gaseous tetraethoxotitanium (Ti(OEt)4), C atom (bonded to 2 H, O and C; one of 4 alike), isolated molecular species by r²SCAN on r²SCAN+rVV10 geometries -> Bader charge of C (ground state) 0.57 e, Bader charge of C (with the core hole, counting its charge) -0.52 e, range of the initial-state C 1s shifts over the like atoms (highest less lowest) 0.27 eV
amorphous SiBCN with 8% H (modelled as Si28B24N54C8H10), reaction B-C + HF → B-F + H-C of one molecule with one B-C bond, at one 1.64 Å bond picked for a low product, with the attacked B bonded to 1 N and 2 C, and the leaving C to 2 B and 2 Si at angles of 91°, 117° and 121° to the bond by r²SCAN+rVV10 (remark: this method missed its lab check on reaction energies; the glass is a bond-switching model; this glass's gap and easiest reactions may be those of defects; the molecule splits at another bond first) -> reaction energy (from the free gas and the empty glass, negative if favourable) -2.40 eV
clean Ru(0001), reaction RuCpEt(CO)2 → C9H9O2Ru* + H* (by C-H scission; RuCpEt(CO)2 = dicarbonyl(cyclopentadienyl)(ethyl)ruthenium) at a full inhibitor layer of acetylacetone (enol) (bound by Hacac → C5H7O2* + ½ H2; 2.5 per nm²), 1.57 nm² slab cell, gas phase at 10 Pa by transition-state theory on r²SCAN+rVV10 (remark: not checked against measurements; the inhibitors move aside, over an unknown barrier; with estimated vibrations) -> Arrhenius activation energy of the reaction from the adsorbed state (250 °C) 1.24 eV, log10 of the prefactor of the reaction from the adsorbed state in s⁻¹ (250 °C) 11.0, log10 of the rate constant of the reaction from the adsorbed state in s⁻¹ (250 °C) -0.9, log10 of the reverse rate constant in s⁻¹ (250 °C) 6.0, log10 of the reaction probability per collision (250 °C) -12.1
gaseous NiCl2(NH3), name: amminedichloronickel by binary-encounter-Bethe (BEB) theory on Hartree-Fock orbitals with an ωB97M-V threshold (remark: not checked against measurements; Hartree-Fock's electronic state may differ from DFT's) -> total electron-impact ionization cross section at 12 eV 0.224 Å², total electron-impact ionization cross section at 15 eV 1.83 Å², total electron-impact ionization cross section at 20 eV 4.39 Å², total electron-impact ionization cross section at 30 eV 7.97 Å², total electron-impact ionization cross section at 50 eV 11.0 Å², total electron-impact ionization cross section at 70 eV 11.8 Å²